Simulation summary

Task: estimate the HSE06 hybrid DFT result for BaB2PbO6 in R-3.
Answer: energy of formation -2.2 eV per atom

Q: What does SevenNet-l3i5 (machine-learned potential) give for LaLuAg2O6 in R32?
A: The volume is 13 Å³ per atom.

Q: What does vdW-DF-cx give for SrTiH4 in R-3m?
A: The energy of formation is -0.5 eV per atom.

Q: What does r2SCAN meta-GGA give for ErAlSi2 in P-3m1?
A: The density of states within about 0.2 eV of the Fermi level is 0.688 states/eV per atom, the spin polarisation near the Fermi level is -67.64 % and the largest spin moment on one atom is 2.879 μB.

Q: What does GGA-PBEsol give for TiCo4Cu in F-43m?
A: The density is 8.404 g/cm³, the mean distance to the nearest neighbour is 2.425 Å, the lattice constant a is 6.498 Å and the mean distance from the Ti site to its 16 nearest neighbours is 2.724 Å.

Task: estimate the HSE06+D3 result for C10H10Fe in P2_1/c.
Answer: theoretical smallest direct gap 4.799 eV

Q: What does HSE06 hybrid DFT give for Na3P in Pm-3m?
A: The theoretical band gap is 0.9 eV.

Q: What does r2SCAN+D3(BJ) give for SnSSe in Pm (remark: doubtful)?
A: The mean electron mass is 0.48 electron masses.